Computed values

formula & symmetry & case & theory & remark & result \\
\hline
(110)-oriented WAs2 surface & Cmc2_1 & 12.6 Å thick film & vdW-DF2 & doubtful: it includes the strain energy of another functional's geometry & γ_surf 1.33 J/m2 \\
Ta2MoWSe8 & Pm & - & rev-vdW-DF2 & - & atomic volume 21.2 Å^3/atom \\
(110)-oriented PtAu3 surface & Pmmm & 7.0 Å thick film & hybrid DFT (HSE06) & doubtful & D(E) averaged from about 0.2 eV below to about 0.2 eV above E_F 0.314 states/eV per atom \\
Ga2AlAsSe3 & Cm & - & hybrid DFT (HSE06) & - & smallest interatomic separation 2.309 angstrom \\
Ta4NbMo2C7 & Cm & Cr substituting for Mo (site 1 of 2), 1 in 6 & HISS & - & D(E) averaged from about 0.4 eV below to about 0.4 eV above E_F 0.220 states/eV per atom; spin polarisation near the Fermi level -10.26 %; net spin magnetization integrated over the cell 4.489 Bohr magnetons; maximum atom-resolved spin moment 2.630 Bohr magnetons \\
W2SeTe3 & P-3m1 & neutral H interstitial, 48-atom cell & r2SCAN+rVV10 & - & maximum host-atom displacement 0.085 angstrom \\
In3Ga3AlSb7 & Cm & - & HSEsol & - & calculated largest E_g near the Fermi energy 0.390 eV; calculated highest occupied to lowest unoccupied eigenvalue gap 0.390 eV \\
(110)-oriented Sr2MgSn surface & Fm-3m & 11.3 Å thick film & hybrid DFT (HSE06) & doubtful: it includes the strain energy of another functional's geometry & γ_surf 0.55 J/m2 \\